At the DFT-LDA level, brookite (TiO<sub>2</sub>) (under uniaxial strain of -1% in the [001] direction) shows a hole effective mass m<sub>h</sub>* harmonically averaged over directions of 1.474 m_0. Measurements on unstrained TiO2 (anatase, I41/amd) find a hole mass of 0.8 m_e (298 K).
At the r2SCAN meta-GGA level, B<sub>6</sub>P<sub>5</sub>N (space group Cm) shows a hole effective mass m<sub>h</sub>* harmonically averaged over directions of 0.298 m_0.
According to GLLB-SC, ordered Cd<sub>0.25</sub>Mg<sub>0.75</sub>S<sub>0.75</sub>Se<sub>0.25</sub> (space group P3m1) has a hole effective mass m<sub>h</sub>* harmonically averaged over directions of 0.707 m_0.
At the mBJ level, PbCdSe<sub>2</sub> (space group Cm) (using the PbZnSe<sub>2</sub> cell parameters) (remark: doubtful) shows a hole effective mass m<sub>h</sub>* harmonically averaged over directions of 0.286 m_0.
At the optB88-vdW level, SbTaN<sub>2</sub>O (space group Fmmm) shows a hole effective mass m<sub>h</sub>* harmonically averaged over directions of 0.135 m_0.
According to DFT-LDA, CsBiF<sub>4</sub> (space group R-3m) has a hole effective mass m<sub>h</sub>* harmonically averaged over directions of 1.677 m_0.
At the GLLB-SC level, ZnAl<sub>2</sub>O<sub>4</sub> spinel (+3% biaxial strain parallel to (001)) (remark: doubtful) shows a hole effective mass m<sub>h</sub>* harmonically averaged over directions of 1.146 m_0.
At the PBE+D3(BJ) level, ordered Mg<sub>0.5</sub>Hg<sub>0.5</sub>S<sub>5</sub> (space group C2/m) (remark: doubtful: the gap is so narrow that the bands may be inverted) shows a hole effective mass m<sub>h</sub>* harmonically averaged over directions of 0.516 m_0.